Simulation summary

[AM05] Pb3SnSTe3 (space group R3m), +2% uniaxial strain along [0001], other dimensions held: computed bandgap = 0.33 eV
[r²SCAN-L] AgTlSTe (space group No. 24): computed bandgap = 0.00 eV
[r²SCAN+D3(BJ)] potassium sulphite (space group No. 164): average volume per atom = 17.3 Å^3/atom
[PBEsol+SOC] Zr4RuPd (space group No. 123): density of states within about 0.2 eV of the Fermi energy = 0.840 states/eV per atom
[HSE06 hybrid DFT] LiBrF2 (space group No. 166): computed minimum direct band gap = 2.505 eV
[DFT (PBEsol)] ScZrIr2 (space group No. 225): average volume per atom = 16.9 Å^3/atom
[DFT-LDA] SrZn2O3 (space group No. 71), -3% (001) biaxial strain: computed bandgap = 1.21 eV
[DFT (PBEsol)] ZnZr3 (space group P-6m2): ΔHf = 0.01 eV/atom
[HSE06 hybrid DFT] actinium(III) oxide (space group No. 164), at 8 GPa: computed minimum direct band gap = 5.287 eV
[rev-vdW-DF2] SnCdSe2 (space group P63mc): softest optical mode frequency at q = 0 (negative if unstable) = 16.40 cm⁻¹
[PET-OMAD-S (machine-learned potential)] KRhSe2 (space group No. 166): incompressibility = 55 GPa
[r2SCAN meta-GGA] ordered InP0.25As0.75 (space group No. 25): average volume per atom = 27.8 Å^3/atom
[optB88-vdW] MoIr2 (space group No. 63): ΔHf = -0.32 eV/atom
[rVV10] Ti2IClBr4 (space group Pm): softest optical mode frequency at q = 0 (negative if unstable) = 45.75 cm⁻¹
[PET-OMat-S (machine-learned potential)] Fe2Co (space group No. 227): softest optical mode frequency at q = 0 (negative if unstable) = 107.4 cm⁻¹
[DFT (PBEsol)] copper indium sulfide (space group No. 31): Voigt–Reuss–Hill shear modulus = 24.02 GPa, E_Hill = 64.82 GPa, polycrystalline Poisson's ratio ν (Hill average) = 0.349, longitudinal acoustic velocity (polycrystalline average) = 4.635 km/s, polycrystalline transverse sound velocity = 2.230 km/s, Debye temperature from elastic constants = 271.2 K [lab value: CuInS2 (roquesite, I-42d): Debye temperature 273 K (extrapolated to 0 K)]
[HSE06 hybrid DFT] Na2BiInS4 (space group No. 10): average volume per atom = 22.5 Å^3/atom
[DFT (PBEsol)] KSrRhH6 (space group No. 216), +3% (110) biaxial strain: average volume per atom = 13.0 Å^3/atom
[DFT (PBEsol)] YCoH6 (space group No. 166): single-crystal elastic constant C13 = 45.72 GPa, single-crystal elastic constant C33 = 144.1 GPa, single-crystal elastic constant C44 = 47.92 GPa, polycrystalline Poisson's ratio ν (Hill average) = 0.232, longitudinal acoustic velocity (polycrystalline average) = 6.051 km/s, polycrystalline transverse sound velocity = 3.572 km/s
[DFT (PBEsol)] AgCu2Ti (space group No. 119): average volume per atom = 13.9 Å^3/atom
[r2SCAN meta-GGA] chalcopyrite cadmium silicon phosphide, -1% (100) biaxial strain: c = 10.38 angstrom, ρ = 3.997 g/cm3, average nearest-neighbor distance = 2.326 angstrom, shortest Cd nearest-neighbour distance = 2.558 angstrom, largest Cd–ligand distance in the first coordination shell = 2.561 angstrom, out-of-plane strain normal to (100) = 0.989 % [lab value: unstrained CdSiP2 (chalcopyrite, I-42d): density 4 g/cm³; unstrained CdSiP2 (tetragonal, I-42d): a = 5.678, c = 10.423 Å]
[HSEsol] ordered Ge0.5Si0.5O2 (space group No. 65), -3% (001) biaxial strain: computed bandgap = 5.69 eV
[DFT-LDA] ordered Zr0.5Ti0.5Ni3 (space group No. 65): density of states within about 0.2 eV of the Fermi energy = 0.712 states/eV per atom
[r2SCAN meta-GGA] TaTiB4 (space group No. 51), superlattice with 2/2 periodicity: density of states within about 0.4 eV of the Fermi energy = 0.230 states/eV per atom
[r2SCAN meta-GGA] In3Al3NP5 (space group No. 156), uniaxial strain ∥ [1-100]: +0.5%: computed bandgap = 0.00 eV
[r2SCAN meta-GGA] Li2CdSiSe2Te2 (space group No. 42): a = 8.336 angstrom, b lattice parameter = 8.656 angstrom, c = 12.02 angstrom, ρ = 4.346 g/cm3, average nearest-neighbor distance = 2.467 angstrom, average nearest-neighbor distance around Se (CN = 4) = 2.530 angstrom
[HSE06 hybrid DFT] Cd3Zn3S2Se4 (space group No. 156), uniaxial strain ∥ [1-100]: -1.6%: computed minimum direct band gap = 1.725 eV, strain energy = 1.160 meV atom⁻¹, longitudinal stress in uniaxial tension (+) or compression (−) = -0.926 GPa
[r2SCAN meta-GGA] Cr6PdPtN2 (space group No. 225), +2.25% shear, axes [001] and [110] (remark: doubtful: two programs disagree under PBEsol): net spin moment = 1.18 Bohr magnetons per atom
[PBEsol+DMFT] Cu2VTe4 (space group No. 111): largest screened d-shell local moment in the paramagnetic phase = 0.089 μB, largest instantaneous d-shell magnetic moment = 1.867 μB, mass enhancement m*/m = 1.030
[DFT-LDA] GeIn2Te4 (space group No. 166): average volume per atom = 28.6 Å^3/atom
[r2SCAN meta-GGA] YNiB2 (space group No. 38), uniaxial strain ∥ [100]: +0.75% (remark: without LO-TO splitting): highest-frequency Γ mode without LO–TO splitting = 1021 cm⁻¹
[SevenNet-l3i5 (machine-learned potential)] ScAuAg (space group I4mm): average volume per atom = 18.9 Å^3/atom